First-principles data

Compound	Symmetry	Theory	Result
Mn3Pd3P2	P-62m	r²SCAN	heat of formation -0.49 eV per atom
Fe₂O₅As	P2₁/c	r2SCAN+U	magnetic moment per atom 0.00 μ_B/atom